Simulation summary

Q: What does r²SCAN ΔSCF on r²SCAN+rVV10 geometries give for a Cl atom (bonded to Al, and to In of the surface) of intact adsorbed AlCl3 on bare amorphous InGaZnO4 substrate (areal coverage of 0.86 per square nanometer) (remark: not checked against measurements; one small patch, and a learned potential made the glass)?
A: The Cl 2p3/2 core-level shift (CLS) from the line of Cl bound to Al in gas-phase AlCl3 is -1.67 eV, the Cl 2p3/2 initial-state shift vs. Al-bound Cl in AlCl3(g) is -0.04 eV and the core-hole screening part of the Cl 2p3/2 CLS relative to Cl bonded to Al in an isolated AlCl3 molecule is -1.63 eV.

Q: What does PBEsol ΔSCF on r²SCAN+rVV10 geometries give for a Cl atom (in Cl3Hf; bonded to Hf) of reacted HfCl4 (split into Cl3Hf (on Mo and O) and Cl (on Mo)) on Mo(110) with half a monolayer of O adsorbed at three-fold hollows in a (2×1) pattern (areal coverage of 0.89 per square nanometer) (remark: not checked against measurements; other products may be lower)?
A: The Cl 2p3/2 binding energy plus the adsorbate-free surface's work function minus the 2p3/2 binding energy of Cl bonded to Hf in gaseous HfCl4 is -1.84 eV.

Q: What does PBEsol ΔSCF on r²SCAN+rVV10 geometries give for a Cl atom (in Cl3Hf; bonded to Hf; Cl-Hf 2.36 Å) of the adsorbed product of the step O-H* + HfCl4 → O-HfCl3* + HCl on a-Al2O3 (7.2 OH/nm²) (areal coverage of 0.90 per square nanometer) (remark: not checked against measurements; one small patch, and a learned potential made the glass; the surface is metastable, as it has a lower form; the product may have lower forms)?
A: The Cl 2p3/2 core-level shift (CLS) from the line of Cl bound to Hf in gas-phase HfCl4 is -2.82 eV.

Task: estimate the r²SCAN ΔSCF on r²SCAN+rVV10 geometries result for a Cl atom (bonded to Zr; one of 4 alike) of intact adsorbed ZrCl4 on (101) facet of SiO2 in the α-cristobalite phase capped with 4.9 F per nm² (areal coverage of 0.61 per square nanometer) (remark: not checked against measurements).
Answer: Cl 2p3/2 core-level shift (CLS) from the line of Cl bound to Zr in gas-phase ZrCl4 -0.78 eV, Cl 2p3/2 initial-state shift vs. Zr-bound Cl in ZrCl4(g) -0.25 eV and core-hole screening part of the Cl 2p3/2 CLS relative to Cl bonded to Zr in an isolated ZrCl4 molecule -0.53 eV